Q: What does r2SCAN give for YAuZn₄ in Cmcm, No. 63?
A: The ⟨q_Bader⟩(Y) is 1.68 e, the ⟨q_Bader⟩(Au) is -1.17 e and the ⟨q_Bader⟩(Zn) is -0.13 e.

Q: What does r2SCAN+U give for Li₂Mn₃O₇ in P1̄, No. 2?
A: The ⟨q_Bader⟩(Li) is 0.91 e, the ⟨q_Bader⟩(Mn) is 1.99 e and the ⟨q_Bader⟩(O) is -1.11 e.

Task: estimate the r2SCAN result for Ca₃Zn₂Ga₉ in Immm, No. 71.
Answer: ⟨q_Bader⟩(Ca) 1.35 e, ⟨q_Bader⟩(Zn) -0.13 e and ⟨q_Bader⟩(Ga) -0.42 e

Q: What does r2SCAN+rVV10 give for C₂₄H₁₆N₂ in P1̄, No. 2?
A: The ⟨q_Bader⟩(C) is 0.06 e, the ⟨q_Bader⟩(H) is 0.07 e and the ⟨q_Bader⟩(N) is -1.30 e.

Q: What does r2SCAN+rVV10 give for ordered Ba₀.₅Sr₀.₅S in R3̄m, No. 166?
A: The ⟨q_Bader⟩(Ba) is 1.45 e, the ⟨q_Bader⟩(Sr) is 1.53 e and the ⟨q_Bader⟩(S) is -1.49 e.

Q: What does r2SCAN give for BaPdO₃ in R3̄m, No. 166?
A: The ⟨q_Bader⟩(Ba) is 1.63 e, the ⟨q_Bader⟩(Pd) is 1.44 e and the ⟨q_Bader⟩(O) is -1.02 e.

Q: What does r2SCAN+U give for Ba₂LaFe₃O₉ in P3̄m1, No. 164?
A: The ⟨q_Bader⟩(Ba) is 1.57 e, the ⟨q_Bader⟩(La) is 2.20 e, the ⟨q_Bader⟩(Fe) is 1.92 e and the ⟨q_Bader⟩(O) is -1.23 e.

Task: estimate the r2SCAN result for LaRhZn₁₁ in C2/m, No. 12.
Answer: ⟨q_Bader⟩(La) 1.41 e, ⟨q_Bader⟩(Rh) -0.89 e and ⟨q_Bader⟩(Zn) -0.05 e

Q: What does r2SCAN+rVV10 give for C₃H₆Cl₄CuN₂O in P2₁/c, No. 14?
A: The ⟨q_Bader⟩(Cu) is 1.07 e, the ⟨q_Bader⟩(C) is 0.71 e, the ⟨q_Bader⟩(O) is -1.20 e, the ⟨q_Bader⟩(N) is -1.32 e, the ⟨q_Bader⟩(H) is 0.45 e and the ⟨q_Bader⟩(Cl) is -0.50 e.

Q: What does r2SCAN give for Y₂Pt₄CuGe₃ in P4̄m2, No. 115?
A: The ⟨q_Bader⟩(Y) is 1.85 e, the ⟨q_Bader⟩(Pt) is -1.17 e, the ⟨q_Bader⟩(Cu) is 0.10 e and the ⟨q_Bader⟩(Ge) is 0.28 e.

Q: What does r2SCAN give for LaAu₂Ga₃ in C2/m, No. 12?
A: The ⟨q_Bader⟩(La) is 1.56 e, the ⟨q_Bader⟩(Au) is -1.13 e and the ⟨q_Bader⟩(Ga) is 0.23 e.

Task: estimate the r2SCAN result for TaMnRh2 in I4/mmm.
Answer: ⟨q_Bader⟩(Ta) 1.41 e, ⟨q_Bader⟩(Mn) 0.71 e and ⟨q_Bader⟩(Rh) -1.06 e